First-principles data

TiN(100) + 5.6 F/nm² (adsorbed on the bare surface), removal of one surface atom as TiF(g), 0.71 nm² surface cell by r2SCAN+rVV10 (remark: not checked against measurements; an upper bound) => lowest removal energy found among the sites, with any ligands supplied by the surface 7.62 eV
rearranged amorphous SiO2 with free OH groups after adsorption of 2.8 HF/nm², removal of one surface atom as H2O(g), 1.45 nm² surface cell by rev-vdW-DF2//r2SCAN+rVV10 (remark: not checked against measurements; a rebuilt layer, which a real surface needn't reach; an upper bound; one patch of a glass that a learned potential made) => lowest removal energy found among the sites, with any ligands supplied by the surface 0.52 eV
rearranged form of fluorinated wurtzite ZnO(10-10), with F, after replacing 2.2 O per nm² by 2 F each, removal of one surface atom as ZnF2(g), 1.34 nm² cell by RPBE//r2SCAN+rVV10 (remark: not checked against measurements; a rebuilt layer, which a real surface needn't reach; an upper bound) => lowest removal energy found among the sites, with any ligands supplied by the surface 1.78 eV
initially clean rutile TiO2(110) with 5.2 adsorbed HF molecules per nm², removal of one surface atom as H2O(g), 1.15 nm² surface cell by r2SCAN+rVV10 (remark: not checked against measurements; a rebuilt layer, which a real surface needn't reach; an upper bound; sensitive to the slab's thickness) => lowest removal energy found among the sites, with any ligands supplied by the surface 1.22 eV
rearranged form of amorphous Si3N4 with F and NH, after replacing 5.2 N per nm² by 3 F each, removal of one surface atom as SiF4(g), 1.16 nm² surface cell by HSE06//r2SCAN+rVV10 (remark: not checked against measurements; a rebuilt layer, which a real surface needn't reach; an upper bound; one patch of a glass that a learned potential made) => lowest removal energy found among the sites, with any ligands supplied by the surface -0.09 eV
Al(110) + 8.9 F/nm² (adsorbed on the bare surface), removal of one surface atom as AlF3(g), 0.90 nm² surface cell by r2SCAN+rVV10 (remark: not checked against measurements; a rebuilt layer, which a real surface needn't reach; an upper bound) => lowest removal energy found among the sites, with any ligands supplied by the surface 2.29 eV
initially bare W(110), after adsorbing 14.2 F per nm², removal of one surface atom as WF6(g), 0.85 nm² cell by RPBE//r2SCAN+rVV10 (remark: not checked against measurements; an upper bound) => lowest removal energy found among the sites, with any ligands supplied by the surface 2.76 eV
silicon (111), monolayer hydrogen-terminated (one H per top Si atom), after 5.2 H per nm² are replaced by fluorine, removal of one surface atom as SiF2(g), 1.15 nm² surface cell by r2SCAN+rVV10 (remark: not checked against measurements; an upper bound) => lowest removal energy found among the sites, with any ligands supplied by the surface 5.35 eV
RuAl(110) + 8.0 H/nm² (adsorbed on the bare surface), removal of one surface atom as Ru(g), 1.00 nm² surface cell by r2SCAN+rVV10 (remark: not checked against measurements; an upper bound; r2SCAN+rVV10's magnetism here may be an artefact) => lowest removal energy found among the sites, with any ligands supplied by the surface 7.46 eV
Cu(110) + 11.2 Br/nm² (adsorbed on the bare surface), removal of one surface atom as Cu(g), 0.72 nm² surface cell by RPBE//r2SCAN+rVV10 (remark: not checked against measurements; a rebuilt layer, which a real surface needn't reach; an upper bound) => lowest removal energy found among the sites, with any ligands supplied by the surface 3.01 eV
originally adsorbate-free amorphous InGaZnO4 following an uptake of 7.7 HF per nm², removal of one surface atom as GaF3(g), 1.16 nm² surface cell by HSE06//r2SCAN+rVV10 (remark: not checked against measurements; a rebuilt layer, which a real surface needn't reach; an upper bound; one patch of a glass that a learned potential made) => lowest removal energy found among the sites, with any ligands supplied by the surface 3.15 eV
initially bare monoclinic HfO2(-111), after adsorbing 6.9 HBr per nm², removal of one surface atom as H2O(g), 1.31 nm² cell by RPBE//r2SCAN+rVV10 (remark: not checked against measurements; a rebuilt layer, which a real surface needn't reach; an upper bound) => lowest removal energy found among the sites, with any ligands supplied by the surface 0.48 eV
bare buckled-dimer Ge(100), p(2×2) cell, following fluorine adsorption to 4.7 × 10¹⁴ cm⁻², removal of one surface atom as GeF4(g), 1.28 nm² surface cell by HSE06//r2SCAN+rVV10 (remark: not checked against measurements; an upper bound) => lowest removal energy found among the sites, with any ligands supplied by the surface 3.51 eV
Mo(100) + 15.2 F/nm² (adsorbed on the bare surface), removal of one surface atom as MoF6(g), 0.79 nm² surface cell by RPBE//r2SCAN+rVV10 (remark: not checked against measurements; an upper bound; r2SCAN+rVV10's magnetism here may be an artefact) => lowest removal energy found among the sites, with any ligands supplied by the surface 2.03 eV
pristine AlN(10-10) after adsorption of 9.7 HCl/nm², removal of one surface atom as AlCl3(g), 0.93 nm² surface cell by r2SCAN+rVV10 (remark: not checked against measurements; a rebuilt layer, which a real surface needn't reach; an upper bound) => lowest removal energy found among the sites, with any ligands supplied by the surface 1.17 eV
bare RuO2(110), removal of one surface atom as Ru(g), 1.18 nm² cell by RPBE//r2SCAN+rVV10 (remark: not checked against measurements; an upper bound; its electronic state is in doubt) => lowest removal energy found among the sites, with any ligands supplied by the surface 6.71 eV
amorphous Al2O3 with F (rearranged, 1.8 HF adsorbed per nm²), removal of one surface atom as H2O(g), 1.11 nm² surface cell by HSE06//r2SCAN+rVV10 (remark: not checked against measurements; a rebuilt layer, which a real surface needn't reach; an upper bound; one patch of a glass that a learned potential made) => lowest removal energy found among the sites, with any ligands supplied by the surface 1.38 eV
Si0.5Ge0.5(100)(2×1) with one H per dimer atom, after H-to-Br exchange of 6.5 H/nm², removal of one surface atom as SiBr4(g), 1.23 nm² surface cell by rev-vdW-DF2//r2SCAN+rVV10 (remark: not checked against measurements; an upper bound; one random arrangement of the alloy) => lowest removal energy found among the sites, with any ligands supplied by the surface 3.31 eV
rearranged form of bare β-Ga2O3(010), after adsorbing 5.1 HF per nm², removal of one surface atom as H2O(g), 1.37 nm² cell by RPBE//r2SCAN+rVV10 (remark: not checked against measurements; a rebuilt layer, which a real surface needn't reach; an upper bound) => lowest removal energy found among the sites, with any ligands supplied by the surface 1.57 eV
initially bare NiAl(110), after adsorbing 4.3 Cl per nm², removal of one surface atom as AlCl3(g), 0.92 nm² cell by RPBE//r2SCAN+rVV10 (remark: not checked against measurements; an upper bound) => lowest removal energy found among the sites, with any ligands supplied by the surface 0.61 eV
GaN(0001) with every outermost Ga singly capped (OH:H2O = 3:1), following OH → F ligand exchange at 2.9 nm⁻², removal of one surface atom as GaF3(g), 1.05 nm² surface cell by RPBE//r2SCAN+rVV10 (remark: not checked against measurements; an upper bound; the polar slab has an unscreened field; the starting surface has a lower form) => lowest removal energy found among the sites, with any ligands supplied by the surface 5.57 eV
initially bare Pt(111), after adsorbing 7.5 Br per nm², removal of one surface atom as PtBr(g), 0.80 nm² cell by r2SCAN+rVV10 (remark: not checked against measurements; a rebuilt layer, which a real surface needn't reach; an upper bound) => lowest removal energy found among the sites, with any ligands supplied by the surface 4.72 eV
Ru(10-10) + 1.1 O/nm² (adsorbed on the bare surface), removal of one surface atom as Ru(g), 0.92 nm² surface cell by RPBE//r2SCAN+rVV10 (remark: not checked against measurements; an upper bound; its electronic state is in doubt; r2SCAN+rVV10's magnetism here may be an artefact) => lowest removal energy found among the sites, with any ligands supplied by the surface 6.94 eV
initially bare cubic TaN(100), after replacing 1.3 N per nm² by O, removal of one surface atom as NO(g), 0.77 nm² surface cell by r2SCAN+rVV10 (remark: not checked against measurements; a rebuilt layer, which a real surface needn't reach; an upper bound; r2SCAN+rVV10's magnetism here may be an artefact; the starting surface has a lower form) => lowest removal energy found among the sites, with any ligands supplied by the surface 7.83 eV